formula & symmetry & functional & first-shell ⟨d⟩ at the As site [Å] \\
\hline
CaBaAs$_{12}$ & Pm, No. 6 & r²SCAN & 2.509 \\
TaNb3As4O4 & Cm & r²SCAN & 2.612 \\